We ran SevenNet-0 (machine-learned potential) on the (10-10) face of Si2CGe (space group P63mc) (t_film = 5.9 Å) and found that its surface energy is 0.60 J m-2.
When the (110) face of zinc-blende GaP (space group F-43m) (t_film = 7.8 Å) is calculated with PBE, the surface energy is 0.73 J m-2. Experimentally, it has a surface energy of 1.5 J/m² (single crystal, (110) face, indentation bend fracture).
When the (11-20) face of MoLiC2 (space group R-3m) (t_film = 6.1 Å) is calculated with PET-OMat-S (machine-learned potential), the surface energy is 0.99 J m-2.
We ran LDA on the (11-20) face of Ge5Si2C (space group P3m1) (t_film = 3.8 Å) (remark: doubtful: it includes the strain energy of another functional's geometry) and found that its surface energy is 0.64 J m-2.